InP [F-43m], in shear on (001) along [110], other stresses relaxed by r²SCAN → length of the most stretched In–P bond at 38.5% shear strain 2.932 Å